Computed values

- transition state in the aqueous cleavage of the Hf-O bond of HfF3-OSi(OH)3 (a cluster model of a silicate of Hf) by acid hydrolysis with H3O⁺, 3 further explicit waters, etchant at 1 mol/L, hydrolysis; at this point: Hf-O breaks: B3LYP-D4/C-PCM r(Hf–O_leaving) 2.864 Å, absolute value of the imaginary frequency 117 cm⁻¹
- second transition state in the aqueous cleavage of the Hf-O bond of Hf(OH)3-OTi(OH)3 (a cluster model of doped or mixed HfO2) by HF2⁻, 3 further explicit waters, etchant at 1 mol/L, a path on which the metal first binds the new group; at this point: Hf-F forms: B3LYP-D4/C-PCM r(Hf–O_leaving) 2.049 Å, absolute value of the imaginary frequency 104 cm⁻¹, forming Hf–F bond distance 3.079 Å, ∠(forming bond, bond to LG) 77 degrees
- product complex of the gas-phase reaction Hf(CH3O)(MeCp)2(CH3) + B(OH)(OSiH3)2 → Hf(OB(OSiH3)2)(MeCp)2(CH3) + CH3OH, singlet; second reactant: a molecular model of boron's hydroxyl; surface modeled: silica: ωB97X-D3(BJ) distance between the Hf and O atoms whose bond is broken in the reaction 3.97 Å, bond order (Mayer) of the Hf–O bond broken on going from reactants to products 0.03, distance between the H and O atoms whose bond is broken in the reaction 2.82 Å, bond order (Mayer) of the H–O bond broken on going from reactants to products 0.00, Hf–O distance (bond formed in the reaction) 2.00 Å, Mayer bond order for the hafnium–oxygen bond established in the course of the reaction 0.83
- reactant complex of the gas-phase reaction Hf(CH3CH(CH3)O)4 + SiH3OH → Hf(CH3CH(CH3)O)3(OSiH3) + CH3CH(CH3)OH, singlet; second reactant: a molecular model of a lone silanol, in its smallest model; surface modeled: silica: ωB97X-D3(BJ) distance between the Hf and O atoms whose bond is broken in the reaction 2.10 Å, bond order (Mayer) of the Hf–O bond broken on going from reactants to products 0.54, distance between the H and O atoms whose bond is broken in the reaction 0.96 Å, bond order (Mayer) of the H–O bond broken on going from reactants to products 0.93, Hf–O distance (bond formed in the reaction) 2.24 Å, Mayer bond order for the hafnium–oxygen bond established in the course of the reaction 0.36
- the transition state of the gas-phase reaction HfCpCl3 + HOSiH2OSiH2OH → Hf(OSiH2OSiH2OH)Cl3 + CpH, singlet path, step 2 of 2; path: direct proton transfer from the second OH; second reactant: a molecular model of a pair of neighbouring silanols; surface modeled: silica: ωB97X-D3(BJ) Hf–O distance (bond formed in the reaction) 2.18 Å, Mayer bond order for the hafnium–oxygen bond established in the course of the reaction 0.55, H–C distance (bond formed in the reaction) 1.10 Å, Mayer bond order for the hydrogen–carbon bond established in the course of the reaction 0.91, H–O distance (bond formed in the reaction) 1.22 Å, Mayer bond order for the hydrogen–oxygen bond established in the course of the reaction 0.43
- the third intermediate in the aqueous cleavage of the Hf-O bond of HfF3-OSi(OH)3 (a cluster model of a silicate of Hf) by H3PO4, 3 further explicit waters, etchant at 1 mol/L, a path on which the metal first binds the new group; at this point: with the bond whole and a new group other than water on the metal: B3LYP-D4/C-PCM r(Hf–O_leaving) 2.280 Å
- gas-phase reaction Hf(CH3O)(MeCp)2(CH3) + SiH3OH → Hf(OSiH3)(MeCp)2(CH3) + CH3OH, second reactant: a molecular model of a lone silanol, in its smallest model; surface modeled: silica: ωB97X-D3(BJ) r_Hf–O (new bond in product 1) 1.98 Å, Hf-O Mayer BO (bond formed, product 1) 0.91, Hirshfeld charge of Hf in the first product 0.58 e, newly formed H–O bond distance in product 2 0.96 Å, Mayer bond index for the H-O bond formed in the second product 0.98
- gaseous Hf(OH)⁺, singlet, cation of: hydroxohafnium: ωB97X-D3(BJ) R_Hf–O 1.809 Å
- INT2 for Hf–O bond cleavage in Hf(OH)3-OHf(OH)3 (HfO2 cluster model) by aqueous HF2⁻, no further explicit waters, etchant at 1 mol/L, a path on which the metal first binds the new group; at this point: with the bond whole and a new group other than water on the metal: B3LYP-D4/C-PCM r(Hf–O_leaving) 2.059 Å
- gas-phase reaction HfCl4 + HOSiH2OSiH2OH → Hf(OSiH2OSiH2OH)Cl3 + HCl, second reactant: a molecular model of a pair of neighbouring silanols; surface modeled: silica: ωB97X-D3(BJ) (remark: the new group bends back onto the metal, which a surface may not allow) r_Hf–O (new bond in product 1) 1.93 Å, Hf-O Mayer BO (bond formed, product 1) 1.04, r_H–O (new bond in product 1) 0.97 Å, H-O Mayer BO (bond formed, product 1) 0.90, Hirshfeld charge of Hf in the first product 0.69 e
- gaseous Hf(OEt)3⁺, singlet, cation of: triethoxohafnium: ωB97X-D3(BJ) r(Hf-O) (center to ligand) 1.874 Å, O–Hf–O angle 112 degrees
- second transition state in the aqueous cleavage of the Hf-O bond of Hf(OH)3-OZr(OH)3 (a cluster model of doped or mixed HfO2) by F⁻, 3 further explicit waters, etchant at 1 mol/L, a path on which the metal first binds the new group; at this point: 2 H transfers: B3LYP-D4/C-PCM r(Hf–O_leaving) 2.081 Å, absolute value of the imaginary frequency 626 cm⁻¹
- second transition state in the aqueous cleavage of the Hf-O bond of Hf(OH)3-OAl(OH)2(H2O) (a cluster model of doped or mixed HfO2) by HF with H3O⁺, 3 further explicit waters, etchant at 1 mol/L, its parts already together, a path on which the metal first binds the new group; at this point: Hf-O breaks: B3LYP-D4/C-PCM r(Hf–O_leaving) 2.988 Å, absolute value of the imaginary frequency 104 cm⁻¹
- the transition state in the aqueous cleavage of the Hf-O bond of Hf(OH)3-OY(OH)2(H2O) (a cluster model of doped or mixed HfO2) by acid hydrolysis with H3O⁺, 3 further explicit waters, etchant at 1 mol/L, hydrolysis; at this point: Hf-O breaks and H transfer: B3LYP-D4/C-PCM r(Hf–O_leaving) 3.074 Å, absolute value of the imaginary frequency 94 cm⁻¹
- transition state in the aqueous cleavage of the Hf-O bond of Hf(OH)3-OSi(OH)3 (a cluster model of a silicate of Hf) by OH⁻, 3 further explicit waters, etchant at 1 mol/L, hydrolysis; at this point: Hf-O breaks: B3LYP-D4/C-PCM r(Hf–O_leaving) 3.282 Å, absolute value of the imaginary frequency 75 cm⁻¹
- gas-phase reaction Hf(N(CH3)2)3Cp + HOSiH2OSiH2OH → Hf(OSiH2OSiH2OH)(N(CH3)2)3 + CpH, second reactant: a molecular model of a pair of neighbouring silanols; surface modeled: silica: ωB97X-D3(BJ) (remark: the new group bends back onto the metal, which a surface may not allow; a species has a lower, rearranged form) r_Hf–O (new bond in product 1) 2.00 Å, Hf-O Mayer BO (bond formed, product 1) 0.89, r_H–O (new bond in product 1) 1.02 Å, H-O Mayer BO (bond formed, product 1) 0.76, Hirshfeld charge of Hf in the first product 0.74 e
- the reactant complex of the gas-phase reaction Hf(CH3O)(MeCp)2(CH3) + HOSiH2OSiH2OH → Hf(OSiH2OSiH2OH)(MeCp)2(CH3) + CH3OH, singlet; second reactant: a molecular model of a pair of neighbouring silanols; surface modeled: silica: ωB97X-D3(BJ) distance between the Hf and O atoms whose bond is broken in the reaction 2.04 Å, bond order (Mayer) of the Hf–O bond broken on going from reactants to products 0.67, distance between the H and O atoms whose bond is broken in the reaction 0.98 Å, bond order (Mayer) of the H–O bond broken on going from reactants to products 0.85, Hf–O distance (bond formed in the reaction) 3.97 Å, Mayer bond order for the hafnium–oxygen bond established in the course of the reaction 0.04
- gas-phase reaction HfCl4 + B(OH)(OSiH3)2 → Hf(OB(OSiH3)2)Cl3 + HCl, second reactant: a molecular model of boron's hydroxyl; surface modeled: silica: ωB97X-D3(BJ) r_Hf–O (new bond in product 1) 1.91 Å, Hf-O Mayer BO (bond formed, product 1) 1.10, Hirshfeld charge of Hf in the first product 0.72 e, newly formed H–Cl bond distance in product 2 1.28 Å, Mayer bond index for the H-Cl bond formed in the second product 0.99
- HfF3–OSi(OH)3 molecule in water, prior to attack on the bond marked by the dash: B3LYP-D4/C-PCM r(Hf–O_leaving) 1.948 Å
- gas-phase reaction HfCpCl3 + SiH3OH → Hf(OSiH3)Cl3 + CpH, second reactant: a molecular model of a lone silanol, in its smallest model; surface modeled: silica: ωB97X-D3(BJ) r_Hf–O (new bond in product 1) 1.90 Å, Hf-O Mayer BO (bond formed, product 1) 1.11, Hirshfeld charge of Hf in the first product 0.74 e, newly formed H–C bond distance in product 2 1.11 Å, Mayer bond index for the H-C bond formed in the second product 0.92
- second intermediate in the aqueous cleavage of the Hf-O bond of Hf(OH)3-OY(OH)2(H2O) (a cluster model of doped or mixed HfO2) by HF2⁻, 3 further explicit waters, etchant at 1 mol/L, a path on which the metal first binds the new group; at this point: with the bond whole and a new group other than water on the metal: B3LYP-D4/C-PCM r(Hf–O_leaving) 2.462 Å, new Hf–F bond length 2.037 Å, angle θ between the newly formed bond and the bond to the leaving group (LG) 83 degrees
- gaseous Hf(OiPr)3⁻, singlet, anion of: triisopropoxohafnium: ωB97X-D3(BJ) r(Hf-O) (center to ligand) 1.955 Å, θ_min(O–Hf–O) 119 degrees, largest angle subtended at Hf by two O atoms 121 degrees
- third transition state in the aqueous cleavage of the Hf-O bond of Hf(OH)3-OHf(OH)3 (a cluster model of HfO2) by H2O2 (keeping its O-O bond), 3 further explicit waters, etchant at 1 mol/L, a path on which the metal first binds the new group; at this point: Hf-O forms and 2 H transfers: B3LYP-D4/C-PCM r(Hf–O_leaving) 2.187 Å, absolute value of the imaginary frequency 736 cm⁻¹, forming Hf–O bond distance 2.149 Å, ∠(forming bond, bond to LG) 165 degrees
- reaction intermediate for cleavage of the Hf–O bond in Hf(OH)3-OHf(OH)3 (HfO2 cluster model) by HBr in aqueous solution, 3 further explicit waters, etchant at 1 mol/L, its parts already together, a path on which the metal first binds the new group; at this point: with the bond whole and a new group other than water on the metal: B3LYP-D4/C-PCM r(Hf–O_leaving) 2.193 Å, new Hf–Br bond length 2.784 Å, angle θ between the newly formed bond and the bond to the leaving group (LG) 85 degrees
- TS2 of the aqueous Hf(OH)3-OHf(OH)3 + HF + H3O⁺ reaction (Hf–O cleavage, cluster model of HfO2), 3 further explicit waters, etchant at 1 mol/L, its parts already together, a path on which the metal first binds the new group; at this point: Hf-O breaks: B3LYP-D4/C-PCM r(Hf–O_leaving) 3.238 Å, absolute value of the imaginary frequency 97 cm⁻¹
- the third intermediate in the aqueous cleavage of the Hf-O bond of Hf(OH)3-OHf(OH)3 (a cluster model of HfO2) by HF2⁻, 1 further explicit water, etchant at 1 mol/L, a path on which the metal first binds the new group; at this point: with the bond whole and a new group other than water on the metal: B3LYP-D4/C-PCM r(Hf–O_leaving) 2.157 Å